First-principles data

When Bi on the W site in WMoSeTe₃ (P3m1) (1 in every 4 substituted) is calculated with PET-OMat-S (machine-learned potential) (remark: doubtful: it includes the strain energy of another functional's geometry), the ΔE_sub is 2.82 eV.
We ran r²SCAN+SOC on Zn substituting for Li in Li2AuP (P63/mmc) (1 in 16) (remark: doubtful: it includes the strain energy of another functional's geometry) and found that its ΔE_sub is 2.08 eV.
We ran SevenNet-0 (machine-learned potential) on Cl substituting for O (site 4 of 4) in Mg4Zn3O7 (C2/m) (1 in 21) and found that its ΔE_sub is 4.05 eV.
When S substituting for O in Sr2MgReO6 (Fm-3m) (1 in 24) is calculated with DFT (LDA) (remark: doubtful: it includes the strain energy of another functional's geometry), the ΔE_sub is 4.58 eV.
We ran DFT (PBEsol) on Y on the La site in KLaSiS₄ (P2₁/m) (1 in every 4 substituted) and found that its ΔE_sub is 0.35 eV.
When W on the Mo site (next to 6 Se) in MoSeTe (P6̄m2) (1 in every 8 substituted) is calculated with DFT (PBE) (remark: doubtful: it includes the strain energy of another functional's geometry), the ΔE_sub is 0.35 eV.
We ran DFT (PBEsol) on Ag on the Zn site in Mg₃ZnO₄ (Pm3̄m) (1 in every 4 substituted) and found that its ΔE_sub is 3.54 eV.
We ran DFT (PBEsol) on In on the Al site in GaAlNAs (R3m) (1 in every 7 substituted) and found that its ΔE_sub is 0.69 eV.
We ran DFT (r2SCAN) on In on the Ga site in A15 Nb₃Ga (1 in every 8 substituted) (remark: doubtful: it includes the strain energy of another functional's geometry) and found that its ΔE_sub is 0.74 eV.
When Mg on the Al site in InAlPAs (Pmm2) (1 in every 8 substituted) is calculated with PET-OMat-S (machine-learned potential), the ΔE_sub is 0.33 eV.
We ran DFT (PBE) on Sb on the Sn site in MoSnS₄ (P6̄m2) (1 in every 4 substituted) (remark: doubtful: it includes the strain energy of another functional's geometry) and found that its ΔE_sub is 0.80 eV.
When Ga substituting for Si in HfSiC2 (P63mc) (under +0.8% of biaxial strain in the (0001) plane (on the ordered crystal's own axes), 1 in 8) is calculated with PET-OMAD-S (machine-learned potential), the ΔE_sub is 1.38 eV.